First-principles data

crystal, space group, case, theory, remark, result
tetragonal SrInBi2, P4/mmm, (211) slab, r2SCAN+rVV10, perhaps lowered by a distortion, E_surf 0.54 J/m²
monoclinic KCuTe2, P21/c, -, r2SCAN+rVV10, -, magnetic moment 0.00 μB/atom